Computed values

Formula  Space group  System  Functional  Remark  Result
defect chalcopyrite HgAl2S4  -  at 2 GPa  HSE06@PBE  -  computed minimum direct band gap 3.353 eV
orthorhombic Ni4B3  -  -1.6% biaxial strain in the (010) plane  PET-OMAD-S (machine-learned potential)  -  strain energy 3.992 meV/atom; average in-plane normal stress (+ tensile, − compressive) -5.217 GPa
LuSbO3  R-3  -  MACE-MPA-0 (machine-learned potential)  without LO-TO splitting  top zone-centre optical mode 704 cm⁻¹
ordered PtGe0.25Si0.75  Cmc2_1  -1% biaxial strain in the (001) plane  r2SCAN  -  computed band gap Eg 0.00 eV
CoCu  P-6m2  -1.6% biaxial strain in the (10-10) plane  PBE  -  average volume per atom 11.3 Å^3/atom
Li2TeO3  Cc  -  WC  doubtful: it includes the strain energy of another functional's geometry  heat of formation -1.60 eV atom⁻¹
SnBi2Te4  -  ultrathin sheet  revPBE  -  ionization potential (IP) 4.95 eV
ordered NiSi0.25Ge0.75  Pm  +3% biaxial strain in the (100) plane  PBEsol  -  DOS near EF (about ±0.2 eV) 0.348 states/eV per atom; average in-plane normal stress (+ tensile, − compressive) 5.208 GPa